Simulation summary

| compound | space group | system | method | surface energy γ [J m⁻²] |
|---|---|---|---|---|
| Mg₅RhPd₅Pb intermetallic | I-4m2 | (001) facet | r2SCAN | 1.1 |